Computed values

Formula & Space group & System & Functional & Remark & Result & measured \\
\hline
MgBeGe2P4 & C2 & - & HSE & - & average volume per atom 19.6 Å³ per atom & - \\
Cu$_{3}$RhMg$_{4}$ & #123 & neutral hydrogen interstitial, 32-atom cell & r²SCAN & - & DOS near E$_{F}$ (about ±0.4 eV) 0.362 states/eV per atom & - \\
GeAsF5 & P1 & - & LDA & - & effective mass of electrons 1.36 m_0 & - \\
ZrNi2Si2 & I4/mmm & Hf substituting for Zr, 1 in 5 & HSE & - & energy of substitution 0.35 eV & - \\
Sc$_{3}$Te$_{4}$ & #55 & neutral tellurium vacancy defect (4-fold site), 28-atom cell & r²SCAN & - & average outward movement of the atoms coordinating the defect site 0.033 Å; max. displacement of host atoms 0.059 Å & - \\
Ga$_{6}$InN$_{4}$Sb$_{3}$ & #8 & - & r²SCAN & - & average distance d$_{avg}$ from N to the 4 nearest atoms 2.062 Å & - \\
AgLiSb$_{2}$O$_{4}$ & #6 & - & GGA-PBEsol & - & enthalpy of formation -1.25 eV/atom & - \\
GaIn$_{4}$P$_{4}$As(1 0 0) slab & #44 & 8.2 Å film & HSE & - & theoretical direct band gap 1.788 eV & - \\
AuNbTa$_{4}$ & #38 & - & MS-PBEl & doubtful: it includes the strain energy of another functional's geometry & formation energy referenced to the Cmmm phases of Nb$_{5}$Au and Ta$_{5}$Au -7.635 meV atom⁻¹ & - \\
Ni$_{5}$SiSe$_{2}$ & - & neutral nickel-on-selenium antisite in a sheet, 32-atom cell & LDA & - & maximum atom-resolved spin moment 0.000 Bohr magnetons & - \\
Al$_{2}$O$_{3}$(1 0 0) slab & #36 & 19.4 Å film & SCAN+rVV10 & - & electron affinity (EA) 6.73 eV & Al2O3 (phase not stated): electron affinity 1 eV \\
RhFe$_{2}$Cr(1 0 0) slab & #139 & 3.6 Å film & HSE & - & theoretical band gap E$_{g}$ 0.00 eV & - \\
GaIn$_{3}$P$_{2}$Sb$_{2}$ & #6 & neutral phosphorus vacancy defect (next to 2 Ga and 2 In), 32-atom cell & GGA-PBEsol & - & DOS near E$_{F}$ (about ±0.4 eV) 0.220 states/eV per atom & - \\
PtYCa$_{2}$Sr & #123 & - & vdW-DF2 & - & DOS near E$_{F}$ (about ±0.4 eV) 0.812 states/eV per atom & - \\
SnBeRu$_{4}$Cr$_{2}$ & #123 & - & MACE-MPA-0 (machine-learned potential) & - & average volume per atom 13.5 Å³ per atom & - \\
Hf$_{4}$GeC$_{2}$Bi(11$\bar{2}$0) slab & #187 & 6.7 Å film & AM05 & - & DOS near E$_{F}$ (about ±0.2 eV) 0.477 states/eV per atom & - \\